Simulation summary

amorphous SiO2 surface model (OH coverage = 4.1 nm⁻²), band of the C-C stretch of CH3 bonded to C (mixed with the N-C stretch of CH3 bonded to N; one mode per cell) at the reacting site before the step O-H* + O-Hf(NEtMe)3* → (O)2Hf(NEtMe)2* + HNEtMe (earlier: Hf(NEtMe)4 binds at O-H and loses NEtMe as HNEtMe), slab model with a cell area of 1.5 nm² / rev-vdW-DF2 (remark: one small patch, and a learned potential made the glass) / bond length averaged over the stretching bonds: 1.521 angstrom
lone C ad-atom on Al(111) / r²SCAN+rVV10 (remark: not checked against measurements) / ΔE_ads from the free atom (negative = exothermic): -6.594 eV
unimolecular decomposition YF3⁻ → F + YF2⁻ in vacuum / ωB97M-V//ωB97X-D3(BJ) (remark: not checked against measurements) / fragmentation energy at 0 K: 6.43 eV
antipolar orthorhombic (Pbca) Hf0.5Zr0.5O2 with La on 6.25% of the cation sites and compensating vacancies on 1.56% of the O sites, clamped to the polar phase's (001) plane at -2% biaxial strain, in its own lowest orientation, one quasi-random Hf15Zr15La2O63 cell / HSE06 on r²SCAN+rVV10 geometries (remark: not checked against measurements) / calculated bandgap energy (counting any defect levels): 5.2 eV
amorphous In-Ga-Zn oxide (In:Ga:Zn = 3:2:1), In atom (neighbours O at 2.14, 2.16, 2.16, 2.18 and 2.24 Å; nearest metal Ga at 3.12 Å; 2.05 Å from the defect) at an O vacancy (charge +2; the missing O was bonded to 2 In and 1 Ga; nearest metals In at 2.0 Å, In at 2.4 Å, Ga at 2.6 Å, Ga at 3.0 Å and Ga at 3.4 Å) / HSE06 on r²SCAN geometries (remark: such values missed their lab check, which had only other elements; a learned potential made the glass) / quadrupole coupling constant C_Q of ¹¹⁵In: 202 MHz / electric field gradient asymmetry parameter: 0.47
a-InGaZnO4 at a low density of 5.24 g/cm³, In atom (bonded to 6 O; 3.96 Å from the defect) at an O vacancy holding one H (charge +1; as H on metal; the missing O was bonded to 1 In, 1 Ga and 1 Zn; nearest metals Zn at 1.9 Å, In at 2.2 Å, Zn at 2.7 Å, Ga at 2.9 Å and In at 3.2 Å) / r²SCAN (remark: such values missed their lab check, which had only other elements; a learned potential made the glass) / quadrupole coupling constant C_Q of ¹¹⁵In: -131 MHz / electric field gradient asymmetry parameter: 0.59
wurtzite GaN with Zn on 16.7% of the cation sites and Si on 16.7% of the cation sites, (0001) film at 0% biaxial strain, one quasi-random Ga32Zn8Si8N48 cell / r²SCAN+rVV10 / mean Z*⊥(N), perpendicular to c: -2.62 e / mean Born dynamical charge of N along [0001] or [001] (c axis): -2.74 e
a-In–Ga–Zn–O with cation ratio In:Ga:Zn = 4:1:1, Ga atom (bonded to 5 O at 1.86 to 2.20 Å), melt-quench model no. 1, without defects / LAK on r²SCAN geometries (remark: such values missed their lab check; a learned potential made the glass) / ⁷¹Ga quadrupole coupling constant (C_Q): 23.2 MHz
(21-30)-oriented 180° domain wall in Zn0.750Mg0.250O with the wurtzite structure, IDB* inversion domain boundary, kinks every 2½ unit cells, wall step by motion of these kinks, one realization of random disorder on 216 sites / r²SCAN+rVV10 (remark: not checked against measurements) / domain wall formation energy (DWE): 195 mJ/m²
elementary step CCCC* → CCC* + C* on CoSi(100) with mixed Co/Si termination / rev-vdW-DF2 (remark: this method missed its lab check; the surface itself rearranges) / activation barrier relative to the adsorbed reactant: 0.87 eV
monoclinic P21/c phase of Hf0.75Zr0.25O2 with 4.69% uncompensated vacancies on the O sublattice, zero pressure, one Hf24Zr8O61 SQS / r²SCAN (remark: not checked against measurements) / ΔE relative to the polar Pca2_1 phase: -46.9 meV per formula unit
tetragonal ScZn12 (I4/mmm), at the r2SCAN equilibrium geometry / PBEsol + Boltzmann transport with a constant mean free path (remark: not checked against measurements) / transverse orbital magnetoresistance Δρ/ρ at Bλ = 100 T nm (averaged over three axes): 3.0 % / transverse orbital magnetoresistance Δρ/ρ at Bλ = 1000 T nm (averaged over three axes): 73 % / orbital Δρ/ρ (B ∥ I, three-axis average, Bℓ = 100 T nm): 2.0 % / orbital Δρ/ρ (B ∥ I, three-axis average, Bℓ = 1000 T nm): 32 %
t-Hf0.5Zr0.5O2 (P42/nmc), epitaxially strained to the (111) plane of the polar phase at +1% biaxial strain, in its own lowest-energy orientation, single Hf16Zr16O64 SQS / r²SCAN (remark: the same calculation in r2SCAN+rVV10 missed its lab check; functionals disagree widely) / mean static relative permittivity at constant strain: 125.5 / static relative permittivity perpendicular to the film plane, strain held fixed, 4-fold axis inclined about 55° to the normal: 49.9 / smallest principal component of the clamped static dielectric tensor: 17.3 / intermediate principal static dielectric constant at constant strain: 70.3 / largest principal static dielectric constant at fixed strain: 289.0
isolated W⁰–Ir⁰ atom pair, μ < 0 if Ir is δ−, lowest-energy electronic solution found / scalar-relativistic r²SCAN / electric dipole moment μ(r = 0.45 Å): -0.93 D / electric dipole moment μ(r = 0.5 Å): -0.70 D / electric dipole moment μ(r = 0.6 Å): -2.33 D / electric dipole moment μ(r = 0.7 Å): 0.02 D / electric dipole moment μ(r = 0.8 Å): -2.64 D / electric dipole moment μ(r = 0.9 Å): -1.93 D
Si-Si bond cleavage in Si(OH)3-SiH3 (a cluster model of silicon) by OH⁻ in aqueous solution, 1 further explicit water, etchant at 1 mol/L, associative path / r²SCAN-D4/SMD//B3LYP-D4 (remark: this method missed its lab check; the change with temperature is unreliable; with so few waters the separated reactants lie too high, so the etchant seems too reactive) / log10 of the Eyring rate constant per bond (s⁻¹) at 80 °C and 1 M etchant: 5.6
monoclinic HfO2 (P21/c), As on O's site, on the O site with 4 Hf neighbours at a mean 2.20 Å, net spin 0 μB at charge +5 and 1 μB at charge +4, in a metastable form at charge +5 / HISS (remark: it has rearranged away from the named sites; one charge is never the lowest (negative U); an unsure charge correction; the host also self-traps holes; such values missed their lab check) / vertical photoluminescence energy for hole capture at charge +4: 0.21 eV / vertical optical transition energy for hole ionization at q = +5: 5.17 eV
a-In–Ga–Zn–O with cation ratio In:Ga:Zn = 2:1:2, O atom (of a hydroxyl; neighbours Zn at 1.93 Å (which has 4 O), Zn at 2.07 Å (4 O), In at 2.43 Å (5 O); H at 0.979 Å; 0.98 Å from the defect) at interstitial H (charge +1; as a hydroxyl; nearest metals Zn at 2.4 Å, Zn at 2.5 Å, In at 2.8 Å, Ga at 3.0 Å and In at 3.1 Å) / LAK with a full core hole on r²SCAN geometries (remark: such values missed their lab check; a learned potential made the glass) / O K-edge NEXAFS onset shift referenced to the same atom without the defect: 2.15 eV / defect-induced shift of the same atom's O K-edge absorption centroid: 0.77 eV
Al2O3-covered 4H-SiC(0001), Al atom (bonded to 4 O at 1.81 to 2.27 Å, 2 C at 2.12 to 2.33 Å and 1 Si at 2.49 Å; 2.3 Å from the defect's centre; 0.8 Å into the amorphous Al2O3 from the interface at the C face (000-1) of 4H-SiC) at a C dangling bond (backed by three Si) (charge -1; 0.9 Å into the 4H-SiC from the interface at the C face (000-1) of 4H-SiC) in a stack / PBEsol ΔSCF on HSE06 geometries (remark: atoms' shifts narrowly missed their lab check; one small model of the interface; the frozen core made Al's shifts 12% off in test molecules) / XPS binding-energy shift of Al 2p from the same atom's defect-free value: -0.80 eV / initial-state contribution to the Al 2p core-level shift relative to the same atom without the defect: -0.64 eV / final-state (screening) contribution to the Al 2p binding energy shift relative to the same atom in the defect-free structure: -0.16 eV
interface-adjacent As vacancy in the Al2O3/In0.5Ga0.5As(001) heterostructure with a cation-terminated In0.5Ga0.5As surface, 4.8 Å deep in In0.5Ga0.5As from its bottom cation-terminated (001) interface with Al2O3 (interface 2), site with 2 Ga and 2 In nearest neighbors / HSE06 (remark: one site in one model; a metastable level; this method missed its lab check) / defect level (0/-1) above EV of a-Al2O3: 2.42 eV / EC − Et (0/-1, a-Al2O3): 3.02 eV
amorphous Si3N4 with 4.3 NH2 and 4.3 NH per nm², reaction PH2(tBu) → C4H10P* + H* (by P-H scission, with the H going to the surface's N, opening one of the surface's Si-N bonds; PH2(tBu) = (tert-butyl)phosphine), 1.16 nm² cell, gas at 10 Pa / transition-state theory on r²SCAN+rVV10 (remark: this method missed its lab check on sticking probabilities; its edge-sharing tetrahedra may be unusually reactive; one patch of a glass that a learned potential made; the product can fall back, so it assumes a further step that takes 1 s; the slab has a lower form) / common logarithm of the net per-site reaction rate in s⁻¹ at 150 °C, competition from other reactions ignored: -18.9 / common logarithm of the net per-site reaction rate in s⁻¹ at 250 °C, competition from other reactions ignored: -17.9 / common logarithm of the net per-site reaction rate in s⁻¹ at 350 °C, competition from other reactions ignored: -17.2 / common logarithm of the net per-site reaction rate in s⁻¹ at 450 °C, competition from other reactions ignored: -16.7
gas-phase addition of H2O to MoOCl4 to form Mo(OH)2Cl4 / ωB97X-D3(BJ) / Hirshfeld charge q_Mo in reactant 1: 0.82 e / H–O interatomic distance for the bond undergoing reaction in the second reactant: 0.96 angstrom / Mayer bond order of the second reactant's reacting hydrogen–oxygen bond: 1.00
B-Nb2O5 (C2/c), interstitial Ru / DD-RSH-CAM (remark: a lower state may be missing; this method missed its lab check on levels) / emission FWHM at 300 K for hole capture in charge state +3: 0.70 eV
F dopant at the O site of amorphous In-Zn-O with cation ratio In:Zn = 2:1, O site originally coordinated by four In atoms at 2.07, 2.15, 2.23 and 2.52 Å / HISS (remark: a learned potential made the glass; not checked against measurements; one site in one model) / O-vacancy filling reaction energy vs. ½F2 (q_empty = 0, q_filled = +1, EF at CBM, favorable below zero): -4.20 eV / O-vacancy filling reaction energy vs. ½F2 (q_empty = +2, q_filled = +1, EF at CBM, favorable below zero): -5.28 eV
free-standing (001) slab of polar orthorhombic (Pca21) ZrO2 with 6 cation layers, polar axis c, 1×2 cell, with 2 × (OH⁻ added on the positive face and H⁺ added on the negative face), doped with 1 Al for Zr and 1 interstitial H per 53 Å² cell, dopants in the outermost cation layer at the polarization's positive face / r²SCAN on r²SCAN+rVV10 geometries (remark: not checked against measurements; sensitive to the arrangement of H) / doping-induced change in the vacuum level difference (positive polar surface minus negative polar surface): -0.26 eV